Calculated properties

antiferrodistortive strontium titanium oxide, Cd substituting for Ti (Cd_{Ti}), total magnetization (μB): 1 for q = -1, 0 for q = -2 by r²SCAN (remark: one charge is never the lowest (negative U); one charge would lose its carrier to a band; depends on the cell's size; may include a distortion of the host itself; such values missed their lab check) => effective phonon energy (charge -1, along the -1/-2 configuration coordinate) 29 meV, relaxation energy (charge -2, from the geometry of charge -1) 0.62 eV, Huang Rhys factor (charge -2, from the geometry of charge -1) 11, effective phonon energy (charge -2, along the -1/-2 configuration coordinate) 38 meV, emission width at 0 K (electron capture at charge -1) 0.48 eV
amorphous-phase GeSe, reaction Ge-Ge + H2S → Ge-SH + H-Ge of one molecule with one Ge-Ge bond, attack on Ge bonded to 2 Se and 1 Ge at one representative 2.72 Å bond, displacing Ge bonded to 2 Se and 2 Ge at 114°, 115° and 127° to the breaking bond by transition-state theory on r2SCAN+rVV10 (remark: not checked against measurements; a learned potential made the glass; other bonds change too; no tunnelling or back reaction) => log10 of the prefactor in s⁻¹ (including the zero-point term, 25 °C) 14.2, log10 of the rate constant in s⁻¹ (once the molecule is beside the bond, 400 °C) 11.3, log10 of the prefactor in s⁻¹ (including the zero-point term, 400 °C) 13.5, log10 of the rate constant in s⁻¹ (once the molecule is beside the bond, 900 °C) 12.1, log10 of the prefactor in s⁻¹ (including the zero-point term, 900 °C) 13.3
β-Si3N4(0001) with 6.0 NH2 and 6.0 NH per nm², reaction N-SiF3* + NH3 → N-SiF2(NH2)* + HF (co-reactant's ligand exchange; following N-H* + SiF4 → N-SiF3* + HF; the grafted Si is bonded to one NH of the surface), 1.50 nm² cell by r2SCAN+rVV10 => length of the new Si-N bond in the product 1.68 Å
the reaction Hf(CH3O)(MeCp)(CH3)* → Hf(CH3O)(MeCp)* + CH3* on Si-terminated HfSi(210) (axes b < c < a) by harmonic transition-state theory on optB88-vdW//rev-vdW-DF2 (remark: the same calculation in rev-vdW-DF2 missed its lab check on barriers) => log10 of the forward rate constant in s⁻¹ (200 °C) 3.1, log10 of the forward rate constant in s⁻¹ (300 °C) 4.8, log10 of the forward rate constant in s⁻¹ (400 °C) 6.0, log10 of the backward rate constant in s⁻¹ (300 °C, per site at unit coverages) 10.3
zinc blende gallium monophosphide, As substituting for Ga (As_{Ga}), charge +2, atom: As with 4 P at 2.35 Å, part of the defect by r2SCAN ΔSCF (remark: such values missed their lab check; metastable, as the same atoms form a lower defect; one k-point can split like atoms by about 0.3 eV; less sure, as charge may have moved towards the hole) => core-level As 3d binding-energy shift (relative to As on Ga's site at charge 0) 2.01 eV, final-state (screening) part of the As 3d shift (relative to As on Ga's site at charge 0) -0.12 eV
H2 adsorbed on Al/Sc-terminated Al3Sc(111) precovered with 4.3 N(CH3)2 per nm², 1.16 nm² cell by rev-vdW-DF2 (remark: this method missed its lab check on clean surfaces; it binds differently on the clean surface) => change in adsorption energy from the clean surface (positive if weaker) -0.04 eV
gaseous YCl3, name: yttrium trichloride by binary-encounter-Bethe (BEB) theory on G0W0 levels//ωB97X-D3(BJ) (remark: not checked against measurements) => total electron-impact ionization cross section at 100 eV 13.9 Å², total electron-impact ionization cross section at 200 eV 10.7 Å², total electron-impact ionization cross section at 500 eV 6.09 Å², total electron-impact ionization cross section at 1000 eV 3.65 Å²
Si dangling bond backed by N_2O, with added Cl, in the interface region of Si2N2O on a Si(001) substrate, d_int = 3.4 Å (in a-Si2N2O, from interface #2) by HISS (remark: one site in one model; the site was built around H, so may be tight; a lower structure may be missing; not checked against measurements) => passivation reaction energy (negative if exothermic) exchanging atoms with Cl2 molecules (Fermi level at mid-gap of Si) -0.09 eV, passivation reaction energy (negative if exothermic) from HCl, releasing 1/2 H2 (Fermi level at mid-gap of Si) 0.93 eV
bimolecular gas-phase insertion step SiF2 + Ta(CH3)3Cl2 → Ta(SiF2CH3)(CH3)2Cl2 by ωB97M-V on a saddle from the learned potential OrbMol-v2 (remark: not checked against measurements; DFT didn't confirm this saddle) => transition-state electronic energy relative to the separated reactants (singlet path) -12.6 kJ/mol
V_O defect in amorphous In-Ga oxide, In/Ga = 3/1, average over 5 sites, each O site surrounded by 2 In + 1 Ga by HSE (remark: a learned potential made the glass; not checked against measurements) => lowest single-hop barrier (charge +2, the vacancy moves) 0.66 eV
the reaction Ir(C2H4)2(acac)* → Ir(C2H4)(acac)* + C2H4* on Ir(211) precovered with 2.2 B per nm², 1.82 nm² cell, acac: acetylacetonate by harmonic transition-state theory on rev-vdW-DF2 (remark: this method missed its lab check on clean surfaces' barriers; DFT didn't follow the whole path; may be too fast, as any rise to the separated fragments isn't counted) => log10 of the reaction probability per collision from the gas (300 °C) 0.0
ordered Mg0.5Zn0.5Se [P-4m2], Ge substituting for Mg (Ge_{Mg}), ordered phase of the alloy by r2SCAN+rVV10 with HSE06 band edges (remark: such peaks were too low in GaN) => emission peak if radiative (hole capture at charge 0) 1.18 eV
a single Ge adatom on W(110) by r2SCAN+rVV10 (remark: this method missed its lab check on barriers) => hopping diffusion barrier in the easiest direction 0.705 eV
amorphous In-Ga oxide (In:Ga = 1:1), defect-free, quenched sample 5 by HSE06 ΔSCF on r2SCAN geometries (remark: such values missed their lab check; a learned potential made the glass) => change in the mean binding-energy difference O 1s less In 3d (relative to crystalline In2O3) 0.13 eV, change in the mean binding-energy difference O 1s less Ga 2p (relative to crystalline β-Ga2O3) -0.45 eV
Ru(0001)/HfO2(100)/Ru(0001) heterostructure in short circuit with HfO2 in the P42/nmc phase, 8 cation planes thick, clamped to the polar phase's lattice, pseudocubic indices, fourfold axis in the plane along the polar phase's long axis, hcp Ru strained to fit the film, abrupt single-domain model by RPBE on r2SCAN+rVV10 geometries (remark: not checked against measurements; the electrode is strained by up to 6.4%; the film's middle turned polar) => out-of-plane electric field in the film (magnitude) 2.2 MV/cm
diamond cubic elemental silicon, substitutional Sb atom complexed with a substitutional Au atom (Sb_{Si}–Au_{Si}), charge +1, spin 1/2, about Cs symmetry, nucleus: Au with 3 Si at 2.41 to 2.42 Å and 1 Sb at 2.61 Å, part of the defect, 2.42 Å from the atom with the most spin by r2SCAN on HSE06 geometries (remark: the ground state is unsure) => net spin on the atom (in its Voronoi cell) 0.161 electrons
MoO2Cl2 adsorbate on a clean ZrN(100) substrate, molecular adsorbate, areal density 0.73 nm⁻² by r2SCAN+rVV10 => shortest bond from adsorbate Cl to surface Zr 2.55 Å, shortest bond from adsorbate Mo to surface N 2.11 Å, shortest bond from adsorbate O to surface Zr 2.00 Å, largest change in Mo-Cl bond length on adsorption 0.357 Å, largest change in Mo-O bond length on adsorption 0.233 Å
monolayer of MoS2, one impact of a neutral 25 eV Cl atom, incident along the normal, on a line that passes 1.44 Å from S at the top and 1.89 Å from S at the top, slab at 0 K by PBEsol on r2SCAN geometries (remark: not checked against measurements; a longer run might end differently; one trajectory, not a mean) => lasting energy change (of the relaxed slab holding the Cl and whatever left it, at rest, over the untouched slab and the free projectile) -1.02 eV
amorphous indium gallium zinc oxide with an atomic ratio of In:Ga:Zn = 1:4:1, O atom (bonded to 3 Ga at 1.83 to 1.96 Å), defect-free quenched configuration #4 by LAK on r2SCAN geometries (remark: such values missed their lab check; a learned potential made the glass) => quadrupole coupling C_Q of ¹⁷O 6.09 MHz
ordered Ga0.875Al0.125As [F-43m], vanadium substituting for Al, ordered phase of the alloy by r2SCAN with HSE06 band edges (remark: spin-orbit coupling matters here, and is left out; less sure for a partly filled d or f shell; a charge may not be stable; this method missed its lab check) => transition level above valence band (0/-1) 1.41 eV, transition level below conduction band (0/-1) 0.07 eV
hydroxylated α-Al2O3(0001), with 15.3 bridging OH per nm², reaction O-Ta(NMe2)4* + H2O → O-Ta(NMe2)3(OH)* + HNMe2 (co-reactant's ligand exchange; following O-H* + Ta(NMe2)5 → O-Ta(NMe2)4* + HNMe2; the grafted Ta is bonded to one O of the surface), 1.37 nm² cell by r2SCAN+rVV10 => zero-point correction to the activation barrier (from the adsorbed state) -0.04 eV, zero-point correction to the transition-state energy (relative to the separated reactants) 0.05 eV, zero-point correction to the adsorption energy before reaction 0.09 eV, zero-point correction to the reaction energy (from the separated reactants to the separated products) 0.08 eV
the aqueous cleavage of the Si-O bond of Si(OH)3-OGe(OH)3 (a cluster model of SiGe's oxide) by H2PO4⁻, 3 further explicit waters, etchant at 1 mol/L, associative path by LC-ωPBE-D3(BJ)/SMD//B3LYP-D4 (remark: this method missed its lab check; the change with temperature is unreliable) => log10 of the Eyring rate per bond in s⁻¹ (80 °C, 1 mol/L of etchant) 3.5, log10 of the Eyring rate per bond in s⁻¹ (160 °C, 1 mol/L of etchant) 3.0
amorphous oxide of In and Zn in the atomic ratio 2:1, O atom (bonded to 2 In and 2 Zn; 3.12 Å from the defect) at an O vacancy (charge +2; the missing O was bonded to 3 In; nearest metals In at 2.3 Å, In at 2.7 Å, In at 2.8 Å, Zn at 2.9 Å and Zn at 3.0 Å) by LAK on r2SCAN geometries (remark: such values missed their lab check; a learned potential made the glass; includes a lasting rearrangement of the glass) => quadrupole coupling C_Q of ¹⁷O -1.51 MHz
clean TiO2 anatase (101), ordered monolayer of the phosphonic acid C11H26NO3P (R-PO(OH)2 → RPO3H* + H*, R = 11-aminoundecyl, H* on a surface anion), 3.45 molecules/nm², 2 per cell by rev-vdW-DF2 => number of gauche bonds in the tails 0 per cell, mean number of bonds to the surface 1.5 per molecule, mean bond length from the molecule's O to the surface's Ti 2.00 Å
6-layer stack of InSe in AbbA BccB AbbA BccB AbbA BccB stacking, site letters run upward through the stack, cations lowercase and anions uppercase by optB86b-vdW (remark: not checked against measurements; sensitive to the choice of valence shells) => interlayer binding energy (per interface) 18.84 meV/Å²
amorphous oxide of Ga and Zn in the atomic ratio 5:1, Ga atom (with a share of the trapped electrons; neighbours O at 1.89, 1.98 and 2.00 Å; nearest metal Zn at 2.54 Å; 2.34 Å from the defect) at interstitial H (charge -1; as a hydroxyl; nearest metals Zn at 2.3 Å, Ga at 2.3 Å, Ga at 2.4 Å, Ga at 2.7 Å and Ga at 3.0 Å) by LAK ΔSCF on r2SCAN geometries (remark: not checked against measurements; a learned potential made the glass; metals trap two of the electrons; includes a lasting rearrangement of the glass; without the cell's charged background, about 0.2 eV higher per unit of positive charge) => core-level Ga 2p binding-energy shift (relative to its element's mean in the defect-free film) -0.64 eV
AP-stacked heterobilayer of GaSe-structured AlSe over SnS2 with the AbC AccA stacking sequence, stacking listed bottom to top, anions in uppercase, layers strained to a common in-plane lattice constant by r2SCAN+rVV10 (remark: not checked against measurements) => valence band maximum relative to the vacuum above (at 0.31 of the way from Γ to K) -6.059 eV, share of the valence band maximum on layer 1 from the bottom 7 %, share of the valence band maximum on layer 2 from the bottom 93 %, conduction band minimum relative to the vacuum above (at M) -5.136 eV, share of the conduction band minimum on layer 1 from the bottom 98 %, share of the conduction band minimum on layer 2 from the bottom 2 %
beta-gallia, Zn substituting for Ga complexed with Li substituting for Ga (Zn_{Ga}–Li_{Ga}), charge 0, spin 1/2, on the Ga site with 4 O at a mean 1.84 Å and the Ga site with 4 O at a mean 1.84 Å, about C1 symmetry, nucleus: Ga with 6 O at 1.96 to 2.09 Å, 3.28 Å from the atom with the most spin by HSE (remark: the isotropic part lacks core polarization) => principal ⁶⁹Ga hyperfine value (smallest in size) -29.7 MHz, principal ⁶⁹Ga hyperfine value (middle in size) -30.0 MHz, principal ⁶⁹Ga hyperfine value (largest in size) -30.7 MHz
PtSSe/PtSe2 van der Waals bilayer in AbC BcA stacking, upper PtSSe layer with Se facing PtSe2, S facing vacuum and Pt in between, stacking listed bottom to top, anions in uppercase, layers strained to a common in-plane lattice constant by optB86b-vdW (remark: not checked against measurements; sensitive to the choice of valence shells) => energy relative to AbC AbC stacking 32.14 meV per unit cell, interlayer spacing between the facing atomic planes 3.083 Å
hydroxylated h-La2O3(0001) with 10.0 OH nm⁻², surface O atom (bonded to H and 2 La, and to Zr of the adsorbate; donating an H bond to O; level with the adsorbate-free surface's top heavy atom; one of 2 alike) beside the adsorbed product of the step O-H* + ZrCl4 → O-ZrCl3* + HCl, coverage 0.83 × 10¹⁴ cm⁻² by r2SCAN ΔSCF on r2SCAN+rVV10 geometries (remark: its lab check passed, but had no case like this; one of several forms of this termination; the surface is metastable, as it has a lower form; the product may have lower forms; a little less sure, as it converged slowly) => core-level O 1s binding energy (from the vacuum level of the adsorbate-free surface, calibrated to one measured line) 534.65 eV
bare Ru(10-10), etch step SF6(g) → 2 F (each on 2 Ru) + SF4 (on 1 Ru), where the SF4 is held only through its F, with no bond from its S to the surface (SF6 breaking its S-F bond), 0.92 nm² cell by r2SCAN+rVV10 (remark: not checked against measurements; its electronic state is in doubt; r2SCAN+rVV10's magnetism here may be an artefact) => adsorption energy before reaction (negative if bound) -0.34 eV
diffusion of the interstitial F along the coincidence interface of RuAl(110) with Ti-terminated TiN(111), 13:21 coincidence cell, rotation angle 11.3°, TiN strained by 1.7% and -1.2% by RPBE (remark: the same calculation in r2SCAN missed its lab check; an idealized interface) => migration barrier (along [001]) 1.49 eV, migration barrier (along [1-10]) 1.75 eV, migration barrier in the easiest direction minus the bulk's 1.40 eV, migration barrier in the easiest direction minus the bulk's, plus the segregation energy -1.55 eV